Formula & Theory & W$_{sep}$ [J/m^2] & Shortest distance across the interface [Å] & Interface dipole barrier [eV] \\
\hline
tetragonal RbAgO(110)/orthorhombic GeSe(100) & r²SCAN+rVV10 & 0.373 & 2.91 & -1.18 \\